Calculated properties

Formula & Symmetry & Method & Result & observed \\
\hline
TlNbSe3 & No. 186 & r2SCAN+rVV10 & E_form -0.7 eV atom⁻¹ & - \\
Cs2CuScBr6 & No. 225 & r2SCAN meta-GGA & calculated band-gap energy 2.0 eV & - \\
GeNCl & No. 29 & HSE06 hybrid DFT & calculated band-gap energy 4.8 eV & - \\
12R-BaFeO3 & - & r2SCAN+U & ρ_calc 6.12 g/cm3; decomposition energy (negative if stable) 8 meV per atom; density of states at the Fermi energy 0.12 per eV per atom & BaFeO3 (perovskite type): density 6.303 g/cm³ (X-ray cell volume) \\